Q: What does DFT (r2SCAN) give for Hf3Zr3CoAl2 [P-62m]?
A: The average Bader volume per Hf atom is 18.4 Å^3, the average Bader volume per Zr atom is 18.1 Å^3, the average Bader volume per Co atom is 20.9 Å^3 and the average Bader volume per Al atom is 24.1 Å^3.

Task: estimate the DFT (r2SCAN) result for the calcium yttrium sulfide Ca5YS6 [No. 12].
Answer: average Bader volume per Ca atom 13.3 Å^3, average Bader volume per Y atom 15.1 Å^3 and average Bader volume per S atom 31.6 Å^3

Q: What does r2SCAN+U give for the barium manganese tantalum oxide Ba2MnTaO6 [No. 139]?
A: The average Bader volume per Ba atom is 21.0 Å^3, the average Bader volume per Mn atom is 8.1 Å^3, the average Bader volume per Ta atom is 8.9 Å^3 and the average Bader volume per O atom is 12.6 Å^3.

Q: What does DFT (r2SCAN) give for the radium zinc hydride RaZnH4 [No. 62]?
A: The average Bader volume per Ra atom is 30.7 Å^3, the average Bader volume per Zn atom is 16.4 Å^3 and the average Bader volume per H atom is 10.9 Å^3.

Q: What does DFT (r2SCAN) give for the calcium iridium zinc phosphide Ca2Ir4ZnP3 [No. 115]?
A: The average Bader volume per Ca atom is 12.2 Å^3, the average Bader volume per Ir atom is 20.4 Å^3, the average Bader volume per Zn atom is 11.7 Å^3 and the average Bader volume per P atom is 15.1 Å^3.

Q: What does DFT (r2SCAN) give for Pd8As2P [No. 12]?
A: The average Bader volume per Pd atom is 15.6 Å^3, the average Bader volume per As atom is 14.2 Å^3 and the average Bader volume per P atom is 12.9 Å^3.

Task: estimate the DFT (r2SCAN) result for the Ca-Pt-In compound CaPtIn3 [No. 62].
Answer: average Bader volume per Ca atom 15.4 Å^3, average Bader volume per Pt atom 26.3 Å^3 and average Bader volume per In atom 25.6 Å^3

Q: What does DFT (r2SCAN) give for the Mn-Pd-Ag compound MnPd3Ag [No. 11]?
A: The average Bader volume per Mn atom is 11.3 Å^3, the average Bader volume per Pd atom is 16.7 Å^3 and the average Bader volume per Ag atom is 15.7 Å^3.

Task: estimate the r2SCAN+rVV10 result for KPaSe2S [No. 123].
Answer: average Bader volume per K atom 24.4 Å^3, average Bader volume per Pa atom 19.2 Å^3, average Bader volume per Se atom 39.0 Å^3 and average Bader volume per S atom 34.0 Å^3

Q: What does DFT (r2SCAN) give for Mg3BeAl8O16 [P63mc]?
A: The average Bader volume per Mg atom is 4.9 Å^3, the average Bader volume per Be atom is 1.4 Å^3, the average Bader volume per Al atom is 3.2 Å^3 and the average Bader volume per O atom is 13.4 Å^3.

Q: What does DFT (r2SCAN) give for the cesium cobalt selenide CsCo2Se2 [No. 139]?
A: The average Bader volume per Cs atom is 33.3 Å^3, the average Bader volume per Co atom is 13.1 Å^3 and the average Bader volume per Se atom is 28.6 Å^3.

Task: estimate the DFT (r2SCAN) result for the Sc-Co-Ru compound Sc6Co2Ru [No. 71].
Answer: average Bader volume per Sc atom 14.1 Å^3, average Bader volume per Co atom 24.3 Å^3 and average Bader volume per Ru atom 35.9 Å^3

Q: What does DFT (r2SCAN) give for KCd(OCN)3 [No. 62]?
A: The average Bader volume per K atom is 19.2 Å^3, the average Bader volume per Cd atom is 15.1 Å^3, the average Bader volume per C atom is 6.4 Å^3, the average Bader volume per O atom is 19.5 Å^3 and the average Bader volume per N atom is 17.8 Å^3.

Task: estimate the DFT (r2SCAN) result for the platinum aluminum oxide Pt2AlO6 [No. 58].
Answer: average Bader volume per Pt atom 12.2 Å^3, average Bader volume per Al atom 3.1 Å^3 and average Bader volume per O atom 11.0 Å^3

Task: estimate the DFT (r2SCAN) result for the La-Ni-Sn compound La3Ni2Sn7 [No. 65].
Answer: average Bader volume per La atom 23.7 Å^3, average Bader volume per Ni atom 16.4 Å^3 and average Bader volume per Sn atom 27.6 Å^3

Task: estimate the DFT (r2SCAN) result for Y2Ta3Si4 [P21/c].
Answer: average Bader volume per Y atom 14.6 Å^3, average Bader volume per Ta atom 16.7 Å^3 and average Bader volume per Si atom 20.2 Å^3